## amorphous mixed oxide of indium, gallium and zinc in the atomic proportions 1:2:1, O atom (neighbours Ga at 1.85 Å (which has 3 O), In at 2.16 Å (4 O), In at 2.22 Å (5 O); 3.43 Å from the defect) at an O vacancy (charge +1; the missing O was bonded to 2 Ga and 1 Zn; nearest metals Zn at 1.8 Å, Ga at 1.8 Å, Ga at 2.9 Å, Ga at 3.2 Å and Ga at 3.2 Å)
LAK on r2SCAN geometries results
remark: not checked against measurements; a learned potential made the glass; this form is never the stable one in HSE06
isotropic ¹⁷O hyperfine coupling: -35.6 MHz
principal ¹⁷O hyperfine value (smallest in size): -24.5 MHz
principal ¹⁷O hyperfine value (middle in size): -25.0 MHz
principal ¹⁷O hyperfine value (largest in size): -57.3 MHz

## amorphous mixed oxide of indium, gallium and zinc in the atomic proportions 2:3:1, O atom (neighbours Zn at 1.97 Å (which has 4 O), In at 2.13 Å (5 O), In at 2.25 Å (6 O), In at 2.49 Å (4 O); 2.1 Å from the defect) at an O vacancy (charge +1; the missing O was bonded to 2 In and 1 Ga; nearest metals In at 1.7 Å, Ga at 1.8 Å, In at 2.5 Å, Ga at 2.9 Å and Zn at 3.0 Å)
LAK on r2SCAN geometries results
remark: not checked against measurements; a learned potential made the glass; this form is never the stable one in HSE06
isotropic ¹⁷O hyperfine coupling: -83.0 MHz
principal ¹⁷O hyperfine value (smallest in size): -71.0 MHz
principal ¹⁷O hyperfine value (middle in size): -71.0 MHz
principal ¹⁷O hyperfine value (largest in size): -108 MHz

## a-InGaZnO4 obtained at a quenching rate of 270 K ps⁻¹, O atom (neighbours Zn at 1.93 Å (which has 4 O), Zn at 2.02 Å (4 O), Zn at 2.02 Å (4 O), Zn at 2.18 Å (5 O); 2.42 Å from the defect) with the most spin in its sphere at interstitial H (charge 0; as H on metal; nearest metals Zn at 1.7 Å, Zn at 1.7 Å, Zn at 2.6 Å, Zn at 2.7 Å and Zn at 3.0 Å)
r2SCAN results
remark: a learned potential made the glass; this form is never the stable one in HSE06
isotropic ¹⁷O hyperfine coupling: -62.0 MHz
principal ¹⁷O hyperfine value (smallest in size): -23.0 MHz
principal ¹⁷O hyperfine value (middle in size): -23.0 MHz
principal ¹⁷O hyperfine value (largest in size): -141 MHz

## amorphous In-Zn oxide (In:Zn = 1:5), O atom (neighbours Zn at 1.99 Å (which has 4 O), Zn at 2.06 Å (5 O), In at 2.10 Å (5 O), In at 2.19 Å (4 O); 3.26 Å from the defect) at an O vacancy (charge +1; the missing O was bonded to 2 In and 2 Zn; nearest metals In at 2.0 Å, Zn at 2.1 Å, In at 2.5 Å, Zn at 2.6 Å and Zn at 3.4 Å)
LAK on r2SCAN geometries results
remark: not checked against measurements; a learned potential made the glass; it may ionize in a larger cell; this form is never the stable one in HSE06
isotropic ¹⁷O hyperfine coupling: -87.0 MHz
principal ¹⁷O hyperfine value (smallest in size): -77.0 MHz
principal ¹⁷O hyperfine value (middle in size): -77.0 MHz
principal ¹⁷O hyperfine value (largest in size): -107 MHz

## amorphous indium-zinc oxide (5:1 In:Zn), O atom (neighbours In at 2.16 Å (which has 6 O), In at 2.17 Å (5 O), In at 2.30 Å (5 O), In at 2.34 Å (6 O); 3.08 Å from the defect) at an O vacancy (charge +1; the missing O was bonded to 1 In and 2 Zn; nearest metals Zn at 1.8 Å, In at 2.0 Å, Zn at 2.3 Å, In at 3.1 Å and In at 3.6 Å)
r2SCAN results
remark: not checked against measurements; a learned potential made the glass; it may ionize in a larger cell; this form is never the stable one in HSE06
isotropic ¹⁷O hyperfine coupling: -50.0 MHz
principal ¹⁷O hyperfine value (smallest in size): -42.5 MHz
principal ¹⁷O hyperfine value (middle in size): -42.7 MHz
principal ¹⁷O hyperfine value (largest in size): -64.8 MHz

## amorphous mixed oxide of indium, gallium and zinc in the atomic proportions 2:1:2, O atom (neighbours Ga at 1.91 Å (which has 4 O), Zn at 2.00 Å (4 O), Zn at 2.08 Å (4 O), In at 2.31 Å (5 O); 2.37 Å from the defect) at interstitial H (charge 0; as H on metal; nearest metals Zn at 1.7 Å, Zn at 2.0 Å, In at 3.1 Å, Ga at 3.1 Å and Zn at 3.3 Å)
r2SCAN results
remark: a learned potential made the glass; the structure isn't a minimum in HSE06; this form is never the stable one in HSE06
isotropic ¹⁷O hyperfine coupling: -49.0 MHz
principal ¹⁷O hyperfine value (smallest in size): -22.0 MHz
principal ¹⁷O hyperfine value (middle in size): -23.0 MHz
principal ¹⁷O hyperfine value (largest in size): -102 MHz

## amorphous mixed oxide of indium, gallium and zinc in the atomic proportions 2:1:3, O atom (neighbours Zn at 1.99 Å (which has 4 O), Zn at 2.01 Å (4 O), In at 2.13 Å (6 O), In at 2.24 Å (5 O); 3.48 Å from the defect) at an O vacancy holding one H (charge 0; as H on metal; the missing O was bonded to 2 In, 1 Ga and 1 Zn; nearest metals In at 1.7 Å, In at 1.8 Å, Ga at 2.5 Å, Zn at 2.6 Å and Zn at 3.2 Å)
HSE06 on r2SCAN geometries results
remark: not checked against measurements; a learned potential made the glass; this form is never the stable one in HSE06
isotropic ¹⁷O hyperfine coupling: -26.6 MHz
principal ¹⁷O hyperfine value (smallest in size): -17.4 MHz
principal ¹⁷O hyperfine value (middle in size): -17.5 MHz
principal ¹⁷O hyperfine value (largest in size): -44.8 MHz

## amorphous indium-gallium oxide (1:1 In:Ga), O atom (neighbours Ga at 1.83 Å (which has 3 O), In at 2.14 Å (5 O), In at 2.21 Å (6 O); 2.89 Å from the defect) at an O vacancy (charge +1; the missing O was bonded to 3 Ga; nearest metals Ga at 1.9 Å, Ga at 2.1 Å, Ga at 2.3 Å, Ga at 3.3 Å and In at 3.4 Å)
HSE06 on r2SCAN geometries results
remark: not checked against measurements; a learned potential made the glass; the structure isn't a minimum in HSE06; it may ionize in a larger cell; this form is never the stable one in HSE06
isotropic ¹⁷O hyperfine coupling: -50.4 MHz
principal ¹⁷O hyperfine value (smallest in size): -41.8 MHz
principal ¹⁷O hyperfine value (middle in size): -42.5 MHz
principal ¹⁷O hyperfine value (largest in size): -66.9 MHz

## amorphous In-Ga-Zn oxide (In:Ga:Zn = 1:1:4), O atom (neighbours Ga at 1.87 Å (which has 4 O), Ga at 1.92 Å (4 O), Zn at 2.01 Å (4 O); 2.68 Å from the defect) at an O vacancy (charge +1; the missing O was bonded to 1 In, 1 Ga and 2 Zn; nearest metals Ga at 1.8 Å, Zn at 2.2 Å, In at 2.5 Å, Zn at 2.6 Å and Zn at 3.2 Å)
LAK on r2SCAN geometries results
remark: not checked against measurements; a learned potential made the glass; this form is never the stable one in HSE06
isotropic ¹⁷O hyperfine coupling: -124 MHz
principal ¹⁷O hyperfine value (smallest in size): -112 MHz
principal ¹⁷O hyperfine value (middle in size): -112 MHz
principal ¹⁷O hyperfine value (largest in size): -149 MHz

## amorphous indium-gallium oxide (3:1 In:Ga), O atom (neighbours In at 2.12 Å (which has 5 O), In at 2.21 Å (5 O), In at 2.34 Å (5 O), In at 2.36 Å (6 O); 3.26 Å from the defect) at an O vacancy (charge +1; the missing O was bonded to 1 In and 2 Ga; nearest metals Ga at 1.7 Å, In at 2.1 Å, Ga at 2.4 Å, Ga at 2.7 Å and Ga at 3.5 Å)
LAK on r2SCAN geometries results
remark: not checked against measurements; a learned potential made the glass; this form is never the stable one in HSE06
isotropic ¹⁷O hyperfine coupling: -45.1 MHz
principal ¹⁷O hyperfine value (smallest in size): -36.0 MHz
principal ¹⁷O hyperfine value (middle in size): -36.2 MHz
principal ¹⁷O hyperfine value (largest in size): -63.1 MHz

## amorphous In-Ga-Zn oxide (In:Ga:Zn = 2:1:1), O atom (neighbours In at 2.15 Å (which has 5 O), In at 2.18 Å (5 O), In at 2.21 Å (6 O), In at 2.22 Å (5 O); 2.6 Å from the defect) at an O vacancy (charge +1; the missing O was bonded to 3 In and 1 Zn; nearest metals In at 2.0 Å, Zn at 2.1 Å, In at 2.3 Å, In at 2.3 Å and In at 3.7 Å)
LAK on r2SCAN geometries results
remark: not checked against measurements; a learned potential made the glass; it may ionize in a larger cell; this form is never the stable one in HSE06
isotropic ¹⁷O hyperfine coupling: -79.0 MHz
principal ¹⁷O hyperfine value (smallest in size): -73.0 MHz
principal ¹⁷O hyperfine value (middle in size): -73.0 MHz
principal ¹⁷O hyperfine value (largest in size): -90.0 MHz

## amorphous mixed oxide of indium, gallium and zinc in the atomic proportions 1:3:6, O atom (neighbours Ga at 1.86 Å (which has 3 O), Zn at 1.89 Å (4 O), In at 2.11 Å (5 O); 2.93 Å from the defect) at an O vacancy (charge +1; the missing O was bonded to 1 Ga and 3 Zn; nearest metals Ga at 1.7 Å, Zn at 2.1 Å, Zn at 2.4 Å, Zn at 2.7 Å and Zn at 3.3 Å)
LAK on r2SCAN geometries results
remark: not checked against measurements; a learned potential made the glass; this form is never the stable one in HSE06
isotropic ¹⁷O hyperfine coupling: -67.8 MHz
principal ¹⁷O hyperfine value (smallest in size): -60.5 MHz
principal ¹⁷O hyperfine value (middle in size): -60.7 MHz
principal ¹⁷O hyperfine value (largest in size): -82.3 MHz

## amorphous gallium-zinc oxide (1:2 Ga:Zn), O atom (neighbours Zn at 1.91 Å (which has 3 O), Zn at 1.93 Å (4 O), Zn at 1.98 Å (4 O), Zn at 2.02 Å (4 O); 3.24 Å from the defect) at an O vacancy (charge +1; the missing O was bonded to 4 Zn; nearest metals Zn at 1.8 Å, Zn at 2.0 Å, Zn at 2.1 Å, Ga at 2.9 Å and Zn at 3.0 Å)
r2SCAN results
remark: not checked against measurements; a learned potential made the glass; this form is never the stable one in HSE06
isotropic ¹⁷O hyperfine coupling: -20.9 MHz
principal ¹⁷O hyperfine value (smallest in size): -13.1 MHz
principal ¹⁷O hyperfine value (middle in size): -13.3 MHz
principal ¹⁷O hyperfine value (largest in size): -36.4 MHz

## amorphous In-Ga oxide (In:Ga = 1:2), O atom (neighbours Ga at 1.94 Å (which has 6 O), Ga at 1.98 Å (5 O), Ga at 2.12 Å (4 O), In at 2.20 Å (6 O); 3.1 Å from the defect) at an O vacancy (charge +1; the missing O was bonded to 2 In and 1 Ga; nearest metals Ga at 1.9 Å, In at 2.7 Å, Ga at 3.0 Å, Ga at 3.2 Å and In at 3.2 Å)
r2SCAN results
remark: not checked against measurements; a learned potential made the glass; it may ionize in a larger cell; this form is never the stable one in HSE06
isotropic ¹⁷O hyperfine coupling: -60.4 MHz
principal ¹⁷O hyperfine value (smallest in size): -50.2 MHz
principal ¹⁷O hyperfine value (middle in size): -50.2 MHz
principal ¹⁷O hyperfine value (largest in size): -80.8 MHz

## amorphous mixed oxide of indium, gallium and zinc in the atomic proportions 1:1:2, O atom (neighbours Ga at 1.85 Å (which has 4 O), Ga at 1.86 Å (5 O), Zn at 2.05 Å (4 O); H at 2.14 Å; 2.14 Å from the defect) at interstitial H (charge 0; as H on metal; nearest metals Zn at 1.8 Å, Ga at 2.7 Å, Zn at 2.9 Å, In at 2.9 Å and In at 3.2 Å)
r2SCAN results
remark: a learned potential made the glass; the structure isn't a minimum in HSE06; this form is never the stable one in HSE06
isotropic ¹⁷O hyperfine coupling: -48.3 MHz
principal ¹⁷O hyperfine value (smallest in size): -34.1 MHz
principal ¹⁷O hyperfine value (middle in size): -34.2 MHz
principal ¹⁷O hyperfine value (largest in size): -76.7 MHz

## amorphous In-Ga-Zn oxide (In:Ga:Zn = 1:4:1), O atom (neighbours Ga at 1.81 Å (which has 3 O), Ga at 2.09 Å (5 O), In at 2.09 Å (5 O); 3.63 Å from the defect) at interstitial H (charge 0; as a hydroxyl; nearest metals Ga at 2.1 Å, Ga at 2.4 Å, Zn at 2.4 Å, Ga at 2.6 Å and Ga at 3.3 Å)
r2SCAN results
remark: not checked against measurements; a learned potential made the glass; it may ionize in a larger cell; this form is never the stable one in HSE06
isotropic ¹⁷O hyperfine coupling: -48.2 MHz
principal ¹⁷O hyperfine value (smallest in size): -32.5 MHz
principal ¹⁷O hyperfine value (middle in size): -33.3 MHz
principal ¹⁷O hyperfine value (largest in size): -78.7 MHz

## amorphous Ga-Zn oxide (Ga:Zn = 1:5), O atom (neighbours Ga at 1.81 Å (which has 3 O), Zn at 2.00 Å (4 O), Zn at 2.01 Å (4 O), Zn at 2.16 Å (4 O); 2.85 Å from the defect) at an O vacancy (charge +1; the missing O was bonded to 2 Ga and 1 Zn; nearest metals Ga at 1.6 Å, Zn at 1.8 Å, Ga at 2.1 Å, Zn at 3.4 Å and Zn at 3.4 Å)
r2SCAN results
remark: not checked against measurements; a learned potential made the glass; this form is never the stable one in HSE06
isotropic ¹⁷O hyperfine coupling: -25.3 MHz
principal ¹⁷O hyperfine value (smallest in size): -12.2 MHz
principal ¹⁷O hyperfine value (middle in size): -12.3 MHz
principal ¹⁷O hyperfine value (largest in size): -51.3 MHz

## amorphous mixed oxide of indium, gallium and zinc in the atomic proportions 1:3:2, O atom (neighbours Ga at 1.86 Å (which has 3 O), Ga at 1.87 Å (4 O), Ga at 1.88 Å (4 O); 3.07 Å from the defect) at an O vacancy (charge +1; the missing O was bonded to 2 Ga and 1 Zn; nearest metals Ga at 1.6 Å, Zn at 1.9 Å, Ga at 2.5 Å, Ga at 3.0 Å and In at 3.5 Å)
HSE06 on r2SCAN geometries results
remark: not checked against measurements; a learned potential made the glass; it may ionize in a larger cell; this form is never the stable one in HSE06
isotropic ¹⁷O hyperfine coupling: -76.3 MHz
principal ¹⁷O hyperfine value (smallest in size): -68.2 MHz
principal ¹⁷O hyperfine value (middle in size): -68.5 MHz
principal ¹⁷O hyperfine value (largest in size): -92.3 MHz

## amorphous Ga-Zn oxide (Ga:Zn = 5:1), O atom (neighbours Ga at 1.84 Å (which has 5 O), Ga at 1.89 Å (3 O), Zn at 1.97 Å (5 O); 3.1 Å from the defect) at an O vacancy holding one H (charge 0; as H on metal; the missing O was bonded to 2 Ga and 1 Zn; nearest metals Ga at 1.9 Å, Ga at 2.0 Å, Zn at 2.3 Å, Ga at 3.2 Å and Ga at 3.3 Å)
LAK on r2SCAN geometries results
remark: not checked against measurements; a learned potential made the glass; it may ionize in a larger cell; this form is never the stable one in HSE06
isotropic ¹⁷O hyperfine coupling: -65.6 MHz
principal ¹⁷O hyperfine value (smallest in size): -55.8 MHz
principal ¹⁷O hyperfine value (middle in size): -56.2 MHz
principal ¹⁷O hyperfine value (largest in size): -84.8 MHz

## amorphous gallium-zinc oxide (2:1 Ga:Zn), O atom (neighbours Ga at 1.86 Å (which has 3 O), Ga at 1.87 Å (4 O), Ga at 2.06 Å (5 O); 2.69 Å from the defect) at an O vacancy holding one H (charge 0; as H on metal; the missing O was bonded to 2 Ga and 1 Zn; nearest metals Ga at 1.6 Å, Ga at 1.8 Å, Zn at 2.1 Å, Ga at 3.2 Å and Ga at 3.3 Å)
HSE06 on r2SCAN geometries results
remark: not checked against measurements; a learned potential made the glass; this form is never the stable one in HSE06
isotropic ¹⁷O hyperfine coupling: -48.8 MHz
principal ¹⁷O hyperfine value (smallest in size): -35.0 MHz
principal ¹⁷O hyperfine value (middle in size): -35.7 MHz
principal ¹⁷O hyperfine value (largest in size): -75.6 MHz

## amorphous In-Ga-Zn oxide (In:Ga:Zn = 4:1:1), O atom (neighbours Ga at 1.95 Å (which has 4 O), Zn at 1.99 Å (4 O), In at 2.22 Å (4 O), In at 2.27 Å (6 O); 2.79 Å from the defect) at an O vacancy (charge +1; the missing O was bonded to 4 In; nearest metals In at 1.8 Å, In at 2.1 Å, In at 2.2 Å, In at 2.6 Å and In at 3.6 Å)
r2SCAN results
remark: not checked against measurements; a learned potential made the glass; this form is never the stable one in HSE06
isotropic ¹⁷O hyperfine coupling: -58.5 MHz
principal ¹⁷O hyperfine value (smallest in size): -45.4 MHz
principal ¹⁷O hyperfine value (middle in size): -45.6 MHz
principal ¹⁷O hyperfine value (largest in size): -84.7 MHz

## amorphous indium-zinc oxide (1:2 In:Zn), O atom (neighbours Zn at 1.93 Å (which has 4 O), Zn at 1.96 Å (4 O), In at 2.05 Å (4 O); 3.01 Å from the defect) with the most spin in its sphere at an O vacancy (charge +1; the missing O was bonded to 1 In and 2 Zn; nearest metals Zn at 1.9 Å, Zn at 1.9 Å, In at 2.1 Å, Zn at 3.3 Å and Zn at 3.4 Å)
HSE06 on r2SCAN geometries results
remark: not checked against measurements; a learned potential made the glass; this form is never the stable one in HSE06
isotropic ¹⁷O hyperfine coupling: -55.3 MHz
principal ¹⁷O hyperfine value (smallest in size): -40.3 MHz
principal ¹⁷O hyperfine value (middle in size): -40.8 MHz
principal ¹⁷O hyperfine value (largest in size): -84.8 MHz

## amorphous mixed oxide of indium, gallium and zinc in the atomic proportions 5:1:6, O atom (neighbours Zn at 1.95 Å (which has 4 O), In at 2.14 Å (5 O), In at 2.14 Å (4 O); 2.79 Å from the defect) at an O vacancy holding one H (charge 0; as H on metal; the missing O was bonded to 3 In and 1 Zn; nearest metals Zn at 1.9 Å, In at 2.5 Å, Zn at 2.6 Å, In at 2.6 Å and In at 2.8 Å)
r2SCAN results
remark: not checked against measurements; a learned potential made the glass; the structure isn't a minimum in HSE06; it may ionize in a larger cell; this form is never the stable one in HSE06
isotropic ¹⁷O hyperfine coupling: -48.7 MHz
principal ¹⁷O hyperfine value (smallest in size): -36.1 MHz
principal ¹⁷O hyperfine value (middle in size): -36.5 MHz
principal ¹⁷O hyperfine value (largest in size): -73.4 MHz

## amorphous Ga2O3, O atom (neighbours Ga at 1.78 Å (which has 4 O), Ga at 1.89 Å (4 O), Ga at 1.91 Å (4 O); 2.06 Å from the defect) at an O vacancy (charge +1; the missing O was bonded to 3 Ga; nearest metals Ga at 1.7 Å, Ga at 1.7 Å, Ga at 2.5 Å, Ga at 3.1 Å and Ga at 3.1 Å)
LAK on r2SCAN geometries results
remark: not checked against measurements; a learned potential made the glass; this form is never the stable one in HSE06
isotropic ¹⁷O hyperfine coupling: -66.4 MHz
principal ¹⁷O hyperfine value (smallest in size): -56.3 MHz
principal ¹⁷O hyperfine value (middle in size): -56.7 MHz
principal ¹⁷O hyperfine value (largest in size): -86.1 MHz

## amorphous In-Ga-Zn oxide (In:Ga:Zn = 3:2:1), O atom (neighbours In at 2.06 Å (which has 4 O), In at 2.15 Å (4 O), In at 2.24 Å (6 O); 3.65 Å from the defect) at an O vacancy holding one H (charge 0; as H on metal; the missing O was bonded to 1 In, 2 Ga and 1 Zn; nearest metals In at 1.8 Å, Ga at 2.0 Å, Zn at 2.2 Å, Ga at 2.5 Å and Ga at 3.5 Å)
r2SCAN results
remark: not checked against measurements; a learned potential made the glass; it may ionize in a larger cell; this form is never the stable one in HSE06
isotropic ¹⁷O hyperfine coupling: -46.9 MHz
principal ¹⁷O hyperfine value (smallest in size): -36.5 MHz
principal ¹⁷O hyperfine value (middle in size): -36.8 MHz
principal ¹⁷O hyperfine value (largest in size): -67.6 MHz

## amorphous In-Zn oxide (In:Zn = 1:3), O atom (neighbours Zn at 1.90 Å (which has 3 O), Zn at 1.96 Å (4 O), Zn at 2.07 Å (4 O), In at 2.23 Å (6 O); 2.18 Å from the defect) at an O vacancy (charge +1; the missing O was bonded to 1 In and 3 Zn; nearest metals Zn at 1.9 Å, Zn at 2.0 Å, Zn at 2.1 Å, In at 2.2 Å and Zn at 3.1 Å)
HSE06 on r2SCAN geometries results
remark: not checked against measurements; a learned potential made the glass; it may ionize in a larger cell; this form is never the stable one in HSE06
isotropic ¹⁷O hyperfine coupling: -43.8 MHz
principal ¹⁷O hyperfine value (smallest in size): -33.4 MHz
principal ¹⁷O hyperfine value (middle in size): -34.1 MHz
principal ¹⁷O hyperfine value (largest in size): -64.0 MHz

## amorphous mixed oxide of indium, gallium and zinc in the atomic proportions 3:1:2, O atom (neighbours Ga at 1.89 Å (which has 4 O), In at 2.19 Å (4 O), In at 2.20 Å (6 O), In at 2.57 Å (5 O); 3.39 Å from the defect) at an O vacancy (charge +1; the missing O was bonded to 1 In, 1 Ga and 2 Zn; nearest metals Ga at 1.8 Å, In at 2.0 Å, Zn at 2.6 Å, Zn at 2.8 Å and Zn at 2.9 Å)
LAK on r2SCAN geometries results
remark: not checked against measurements; a learned potential made the glass; the structure isn't a minimum in HSE06; this form is never the stable one in HSE06
isotropic ¹⁷O hyperfine coupling: -48.0 MHz
principal ¹⁷O hyperfine value (smallest in size): -36.9 MHz
principal ¹⁷O hyperfine value (middle in size): -37.1 MHz
principal ¹⁷O hyperfine value (largest in size): -69.9 MHz

## amorphous indium-zinc oxide (2:1 In:Zn), O atom (neighbours Zn at 2.10 Å (which has 4 O), In at 2.10 Å (5 O), In at 2.15 Å (5 O); 3.13 Å from the defect) at an O vacancy (charge +1; the missing O was bonded to 4 In; nearest metals In at 1.7 Å, In at 2.4 Å, In at 2.5 Å, In at 2.8 Å and Zn at 3.6 Å)
r2SCAN results
remark: not checked against measurements; a learned potential made the glass; it may ionize in a larger cell; this form is never the stable one in HSE06
isotropic ¹⁷O hyperfine coupling: -55.6 MHz
principal ¹⁷O hyperfine value (smallest in size): -42.9 MHz
principal ¹⁷O hyperfine value (middle in size): -44.0 MHz
principal ¹⁷O hyperfine value (largest in size): -79.7 MHz

## amorphous In-Ga-Zn oxide (In:Ga:Zn = 3:1:1), O atom (neighbours Zn at 1.96 Å (which has 4 O), Zn at 2.06 Å (4 O), In at 2.10 Å (6 O), In at 2.21 Å (7 O); H at 2.28 Å; 2.28 Å from the defect) at interstitial H (charge 0; as H on metal; nearest metals Zn at 1.7 Å, Zn at 2.0 Å, In at 2.9 Å, In at 3.0 Å and In at 3.2 Å)
HSE06 on r2SCAN geometries results
remark: a learned potential made the glass; the structure isn't a minimum in HSE06; this form is never the stable one in HSE06
isotropic ¹⁷O hyperfine coupling: -27.9 MHz
principal ¹⁷O hyperfine value (smallest in size): -14.2 MHz
principal ¹⁷O hyperfine value (middle in size): -14.3 MHz
principal ¹⁷O hyperfine value (largest in size): -55.2 MHz